crystal	symmetry	functional	atomic volume [Å3/atom]
Sc₆AgGa₃	P2₁/m	DFT (r2SCAN)	20
MnCu₆Al	P6̄m2	DFT (r2SCAN)	12